Crystal, Symmetry, Case, Functional, Remark, Enthalpy of formation [eV atom⁻¹]
HfZrCdC, "C2/m, no. 12", (2+2) SL, GGA-PBEsol, -, -0.65
CoPt2, "I4/mmm, no. 139", -, MS-B86bl, doubtful: it includes the strain energy of another functional's geometry, -0.17
TiCl2Br2, "P2/c, no. 13", -, r2SCAN+D3(BJ), -, -1.71
BaCa2SnO, "P4/mmm, no. 123", -, LDA, doubtful: it includes the strain energy of another functional's geometry, -1.74
Zr2PdPtCu2In2, "Pmmm, no. 47", (2+2) SL, MACE-MPA-0 (machine-learned potential), -, -0.51
Zr2Sn2S4Se3Te, P3m1, 2 + 2 superlattice, HSE06+D3(BJ), doubtful: it includes the strain energy of another functional's geometry, -1.03
ordered Cs0.5K0.5TlPb, "P4mm, no. 99", -, GGA-PBEsol, -, -0.14
Ba3GeO, "Pm-3m, no. 221", -, BLYP+D3, doubtful: it includes the strain energy of another functional's geometry, -1.60
Au2In3, "P-3m1, no. 164", -, PET-OMat-S (machine-learned potential), -, -0.20
CsNaZn2AsP, P4mm, 1 + 1 superlattice, HSE, -, -0.47
MgSc2O, "R-3m, no. 166", -, RPA@r2SCAN, -, -1.53
ScCoBC, "Pmm2, no. 25", (1+1) SL, r²SCAN, -, -0.36
cobalt monoselenide, -, two-dimensional crystal, rVV10, -, -0.06
CaMg2S3, P-3m1, -, HSE, -, -1.78
Mo4IrRhCo2, "P4/nmm, no. 129", (2+2) SL, LDA, doubtful: it includes the strain energy of another functional's geometry, -0.14
V3Ru, "Cmcm, no. 63", -, OFR2, doubtful: it includes the strain energy of another functional's geometry, -0.31